Calculated properties

According to HSE06 hybrid DFT, a SnAuPd₄(100) slab (space group C2/m, #12) (4.2 Å thick film) has a DOS within ~0.2 eV of EF of 0.557 states/eV per atom. According to OFR2, P-site As (site 2 of 2) in zirconium monophosphide (space group R3m, #160) (1 out of 14) has a DOS within ~0.4 eV of EF of 0.302 states/eV per atom. At the vdW-DF2 level, AlPt₂Ti₂Sb (space group I4̄2d, #122) (remark: doubtful: it includes the strain energy of another functional's geometry) shows a formation energy per atom of -0.71 eV/atom. According to r2SCAN+SOC, Hf substituting for Y in YAlGe (space group I4/mmm) (1 in 10) has a DOS within ~0.4 eV of EF of 0.389 states/eV per atom. According to r2SCAN meta-GGA, a neutral Ge-on-Sn antisite defect in SnGe₆ (space group P1̄, #2) (28 atoms per supercell) has a computed HOMO-LUMO energy gap ΔEHL of 0.000 eV. According to PBEsol+SOC, a Ni₄Pd(100) slab (space group C2/m, #12) (7.2 Å thick film) has a computed band gap of 0.00 eV. At the HISS+SOC level, an Ag₂SiTe₃(010) slab (space group Cc, #9) (13.3 Å thick film) shows an ionization potential of 5.86 eV. At the DFT-LDA level, a thin (101̄0)-oriented layer of Pd₂LaMgGe₂ (about 8 Å thick, orientation given in the ordered crystal's axes, with platinum in place of the outermost palladium) shows a DOS within ~0.2 eV of EF of 0.383 states/eV per atom. According to PET-OMat-S (machine-learned potential), the (110) surface of YbIr (space group Pm-3m) (9.3 Å film) has a surface energy of 1.40 J/m2. According to r2SCAN meta-GGA, Pb₂MgSe₃ (space group P3̄m1, #164) has a unit-cell parameter a of 4.184 angstrom and a cell parameter along the c axis of 20.93 angstrom. According to TASK, Al₂GaAs₃ (space group Pmn2₁, #31) (remark: doubtful) has an average electron effective mass of 0.33 m₀. At the r2SCAN meta-GGA level, TiInAgCu₂Se₄ (space group P4̄2m, #111) (remark: doubtful: the cell and its end members may not have kept one structure) shows a mixing energy relative to Ag₃InTiSe₄ and Cu₃InTiSe₄ in the P4̄3m structure of -24.56 meV atom⁻¹. According to rev-vdW-DF2, a magnesium orthogermanate(001) slab (space group Fddd, #70) (13.5 Å thick film) has an ionization potential of 6.93 eV. At the HSE06 hybrid DFT level, a Pd₄ZrCa₃(110) slab (space group P4/mmm, #123) (7.2 Å thick film) (remark: doubtful) shows a DOS within ~0.2 eV of EF of 0.413 states/eV per atom. At the SOGGA level, Mg-site Ga in ZnAg₂Mg (space group Fm3̄m, #225) (1 out of 8) shows a DOS within ~0.4 eV of EF of 0.265 states/eV per atom. At the vdW-DF2 level, Te-site Bi (site 1 of 4) in MoTiTe₄ (space group P3̄m1, #164) (1 out of 24) shows a DOS within ~0.4 eV of EF of 0.451 states/eV per atom.